Computed values

formula & system & theory & surface energy [J/m²] \\
\hline
hexagonal CoS & (10-10) surface plane, film 5.7 angstroms in thickness & PET-OMAD-S (machine-learned potential) & 0.4 \\